First-principles data

We ran SevenNet-l3i5 (machine-learned potential) on tetragonal Ru3Co2Si10 (#139) (remark: doubtful: it relaxed to a cell whose proportions differ from the given one's by over 8%) and found that its lowest optical-branch frequency at the BZ center (negative for an imaginary mode) is 82.85 cm⁻¹.
We ran r2SCAN meta-GGA on Fe3Co10Pt (P3m1) (remark: doubtful: it includes the strain energy of another functional's geometry) and found that its E_form is 0.07 eV per atom.
We ran optB88-vdW on MoReS2Se2 (P-6m2) (-1.5% uniaxial strain along [11-20]) and found that its average volume per atom is 19.2 Å³/atom.
When Ruddlesden-Popper SnSr2O4 (#139) ((110) in-plane biaxial strain of +1.6%) is calculated with PET-OMAD-S (machine-learned potential), the average volume per atom is 15.0 Å³/atom.